First-principles data

We ran GGA-PBE on tetragonal Ni2PdSi in I4/mcm and found that its net magnetization is 0.00 μ_B/atom.
When LaCrO3 in Pnma is calculated with r²SCAN+U, the net magnetization is 0.00 μ_B/atom.
When orthorhombic Ga(NH2)F2 in Imm2 is calculated with HSE06+D3, the net magnetization is 0.00 μ_B/atom.
We ran GGA-PBE on K6PtTe2 in Fm-3m and found that its net magnetization is 0.00 μ_B/atom.
We ran r²SCAN+rVV10 on monoclinic Pb2Bi2O5 in C2/m and found that its net magnetization is 0.00 μ_B/atom.
We ran r2SCAN meta-GGA on NaGaGe2O6 in C2/c and found that its net magnetization is 0.00 μ_B/atom.
When tetragonal LiTi2Rh4In in P4/mmm is calculated with r2SCAN meta-GGA, the net magnetization is 0.00 μ_B/atom.
We ran r²SCAN+rVV10 on trigonal Bi2Sn2S5 in P-3m1 and found that its net magnetization is 0.00 μ_B/atom.
We ran r²SCAN+rVV10 on CdZr(BO3)2 in R32 and found that its net magnetization is 0.00 μ_B/atom.
We ran r2SCAN meta-GGA on tetragonal SrGeF4 in P4/nmm and found that its net magnetization is 0.00 μ_B/atom.
When orthorhombic Ba2Au3Ge5 in Ibam is calculated with r2SCAN meta-GGA, the net magnetization is 0.00 μ_B/atom.
We ran r2SCAN meta-GGA on Nb6HgIn in Pm-3 and found that its net magnetization is 0.00 μ_B/atom.
When monoclinic TlAlF4 in C2/c is calculated with HSE06 hybrid DFT, the net magnetization is 0.00 μ_B/atom.
We ran r2SCAN meta-GGA on tetragonal Pd2CuSn in I4/mmm and found that its net magnetization is 0.00 μ_B/atom.
When AgBiS2 in P4/nmm is calculated with r2SCAN meta-GGA, the net magnetization is 0.00 μ_B/atom.
When orthorhombic ICl in Aem2 is calculated with r²SCAN+rVV10, the net magnetization is 0.00 μ_B/atom.
When rhombohedral KBiTeS in R3m is calculated with vdW-DF3-opt2, the net magnetization is 0.00 μ_B/atom.
When tetragonal MgSn3Te4 in I4/mmm is calculated with vdW-DF3-opt2, the net magnetization is 0.00 μ_B/atom.
We ran r2SCAN meta-GGA on tetragonal KMn2AsSe in I4mm and found that its net magnetization is 0.00 μ_B/atom.
When rhombohedral NH3OF4 in R3 is calculated with r²SCAN+D4, the net magnetization is 0.00 μ_B/atom.
We ran r²SCAN+rVV10 on orthorhombic LuSI in Pmmn and found that its net magnetization is 0.00 μ_B/atom.
We ran r2SCAN meta-GGA on orthorhombic NaTaWB6 in Pbam and found that its net magnetization is 0.00 μ_B/atom.
When tetragonal SnSe2 in P42/nmc is calculated with HSE06+D3, the net magnetization is 0.00 μ_B/atom.
We ran r2SCAN meta-GGA on trigonal NaLi2Zn3Sb3 in P3m1 and found that its net magnetization is 0.00 μ_B/atom.
We ran r²SCAN+rVV10 on tetragonal La2ThIn in P4/mmm and found that its net magnetization is 0.00 μ_B/atom.
When rhombohedral LiMgInTeO6 in R3 is calculated with HSE06 hybrid DFT, the net magnetization is 0.00 μ_B/atom.
We ran r2SCAN meta-GGA on tetragonal K3TlF4 in I4/mmm and found that its net magnetization is 0.00 μ_B/atom.
We ran r2SCAN meta-GGA on hexagonal Sc2ReTc3 in P63/mmc and found that its net magnetization is 0.00 μ_B/atom.
We ran r2SCAN meta-GGA on cubic Tl3TaS4 in I-43m and found that its net magnetization is 0.00 μ_B/atom.
We ran r2SCAN meta-GGA on tetragonal LiAlGe in P4/nmm and found that its net magnetization is 0.00 μ_B/atom.
When AuBSe2 in Ibam is calculated with r²SCAN+rVV10, the net magnetization is 0.00 μ_B/atom.
When tetragonal YAgS2 in I41md is calculated with HSE06 hybrid DFT, the net magnetization is 0.00 μ_B/atom.